* copper atom replacing molybdenum in a free-standing 2H-MoSe2 monolayer: hybrid DFT (HSE06) (remark: the spin is unsure; may be a broken-symmetry spin state; such sites, shapes and spins missed their lab check) net spin moment (charge -2) 1 μB
* V_O with added N near the a-SiO2/a-InGaZnO4 interface (model 2), a-SiO2 side of interface 1, d = 0.4 Å: hybrid DFT (HSE06) (remark: one site in one model) net spin moment (charge state -1) 0.00 μB, length of the N atom's shortest bond, to Si (charge state -1) 1.671 Å, intrinsic atomic orbital (IAO) charge of the N atom (charge state -1) -1.10 e
* Si dangling bond (backed by two Si and one O) near the interface of SiO2 on Si(001) under 1.5% biaxial compression, 0.8 angstroms inside the silicon from interface 2: hybrid DFT (HSE06) (remark: one site in one model) net spin moment (charge state 0) 1 μB, length of the Si atom's shortest bond, to O (charge state 0) 1.634 Å, intrinsic atomic orbital (IAO) charge of the Si atom (charge state 0) 0.55 e, largest Hirshfeld spin of one atom, on Si (charge state 0) 0.51 μB
* O vacancy near the interface of an amorphous HfO2 layer on a MoS2 monolayer, d = 3.1 Å from interface 1 into a-HfO2, local coordination 3 × Hf: HSE06+D3(BJ) (remark: one site in one model) net spin moment (charge state +2) 0.00 μB, shortest distance across the vacancy, Hf-Hf (charge state +2) 3.40 Å
* an O vacancy near the interface of Si4O5N2 on Si(001), 1.5 Å into the amorphous Si4O5N2 from interface 1, at a site bonded to 2 Si: hybrid DFT (HSE06) (remark: one site in one model) net spin moment (charge state 0) 0.00 μB, shortest distance across the vacancy, Si-Si (charge state 0) 2.43 Å
* missing O atom with 2 F atoms added, near the boundary of amorphous Al2O3 on amorphous InGaZn4O7, a-Al2O3 side of interface 1, d = 1.9 Å: hybrid DFT (HSE06) (remark: one site in one model) net spin moment (charge state +1) 1 μB, largest Hirshfeld spin of one atom, on O (charge state +1) 0.77 μB
* near-interface trivalent silicon (two Si back bonds, one O back bond), HfO2/SiO2 bilayer on Si(001), 0.5 Å deep in Si, interface 4, bottom Si(001)/SiO2 interface: hybrid DFT (HSE06) (remark: one site in one model) net spin moment (charge state +1) 0.00 μB, length of the Si atom's shortest bond, to O (charge state +1) 1.595 Å, intrinsic atomic orbital (IAO) charge of the Si atom (charge state +1) 0.85 e
* arsenic dangling bond with two Ga and one In back-bond neighbors near the interface between Al2O3 and In0.5Ga0.5As(110), 0.6 Å from interface 1 into the In0.5Ga0.5As, whose upper (110) face abuts Al2O3: hybrid DFT (HSE06) (remark: one site in one model; the defect moves or rebonds away from this site) net spin moment (charge state -1) 0.00 μB, length of the As atom's shortest bond, to Al (charge state -1) 2.433 Å, intrinsic atomic orbital (IAO) charge of the As atom (charge state -1) -0.26 e
* O vacancy with added H near the amorphous HfO2/amorphous In3GaZn2O8 interface, a-In3GaZn2O8 side of interface 1, d = 6.4 Å: hybrid DFT (HSE06) (remark: one site in one model; the passivant doesn't stay bonded at the defect) net spin moment (charge state +3) 0.00 μB, length of the H atom's shortest bond, to O (charge state +3) 0.997 Å, intrinsic atomic orbital (IAO) charge of the H atom (charge state +3) 0.37 e
* C vacancy near the SiO2/4H-SiC interface, with SiO2 on both polar faces, 3.8 Å deep in 4H-SiC from interface 1, SiO2 on the (0001) Si face, 4-fold Si-coordinated site: hybrid DFT (HSE06) (remark: one site in one model) net spin moment (charge state 0) 0.00 μB, shortest distance across the vacancy, Si-Si (charge state 0) 2.73 Å
* Si dangling bond (backed by two N and one O) with As in place of the Si near the interface of SiO2 on Si3N4, a-Si3N4 side of interface 2, d = 0.7 Å: hybrid DFT (HSE06) (remark: one site in one model) net spin moment (charge state -1) 1 μB, length of the As atom's shortest bond, to N (charge state -1) 1.789 Å, intrinsic atomic orbital (IAO) charge of the As atom (charge state -1) 0.74 e, largest Hirshfeld spin of one atom, on As (charge state -1) 0.63 μB
* O vacancy with one extra H atom near the interface between (001)-oriented bixbyite In2O3 and an amorphous Al2O3 overlayer, at a depth of 4.7 Å from interface 1 in bixbyite In2O3: hybrid DFT (HSE06) (remark: one site in one model; the passivant doesn't stay bonded at the defect; its depth differs with its charge) net spin moment (charge state +3) 0.00 μB, length of the H atom's shortest bond, to O (charge state +3) 0.966 Å, intrinsic atomic orbital (IAO) charge of the H atom (charge state +3) 0.37 e
* near-interface V_N, SiO2 on the polar faces of GaN, GaN (0001) Ga-face against SiO2, interface 1, 3.9 Å into GaN, site bonded to 4 Ga: hybrid DFT (HSE06) (remark: one site in one model) net spin moment (charge state +3) 0.00 μB, shortest distance across the vacancy, Ga-Ga (charge state +3) 3.89 Å
* missing O atom with 2 H atoms added, near the boundary of amorphous HfO2 on amorphous In2O3, a-In2O3 side of interface 1, d = 6.5 Å: hybrid DFT (HSE06) (remark: one site in one model) net spin moment (charge state +2) 0.00 μB
* V_O with 2 N substituting for 2 adjacent O, near the amorphous Al2O3/amorphous InGaZnO4 interface, a-InGaZnO4 side of interface 1, d = 6.4 Å: hybrid DFT (HSE06) (remark: one site in one model) net spin moment (charge state +4) 2 μB, largest Hirshfeld spin of one atom, on N (charge state +4) 0.97 μB
* Si dangling bond (backed by three C) with N in place of the Si near the interface of Al2O3 on 4H-SiC(0001), interface 1 (Al2O3 on the silicon face, (0001), of 4H-SiC), 0.9 Å into the 4H-SiC: hybrid DFT (HSE06) (remark: one site in one model) net spin moment (charge state 0) 0.00 μB, length of the N atom's shortest bond, to C (charge state 0) 1.573 Å, intrinsic atomic orbital (IAO) charge of the N atom (charge state 0) -0.25 e